Computed values

compound; system; theory; remark; E_surf (mean of both faces, relative to the crystal and free HCl at 0 K) [J m⁻²]; energy with respect to the bulk monoclinic (P21/c) phase and isolated HCl at 0 K [meV per cation]; energy of the parent bulk crystal relative to the bulk monoclinic (P21/c) phase [meV per cation]
a free-standing (100) film of 8 cation layers cut from tetragonal (P42/nmc) Hf0.5Zr0.5O2; indexed on a 3.6 × 3.6 × 5.2 Å cell, Hf and Zr in alternate planes, with 3 HCl taken up on each face per 37 Å² cell; r2SCAN+rVV10; not checked against measurements; -0.34; -4.6; 94.5